First-principles data

r²SCAN+rVV10 gives BaSrMgAsP (Cmc21) an incompressibility of 43 GPa. DFT (r2SCAN) gives hexagonal ZrCu3Al2 (P6/mmm) a ΔH_f of -0.30 eV per atom. DFT (r2SCAN) predicts that ScPtZn (Cmcm) has a volume-normalised absorption cross-section of a small spherical particle in water over 400–700 nm of 21 μm²/μm³ and a volume-normalised absorption cross-section of a small spherical particle in water over 700–1350 nm of 6.1 μm²/μm³. hybrid DFT (HSE06) predicts that monoclinic TlSrAsS4 (P21/m) has a computed minimum vertical gap between the valence and conduction bands of 2.75 eV, a computed band gap including spin-orbit coupling of 2.49 eV and a computed E_g^dir (with SOC) of 2.71 eV.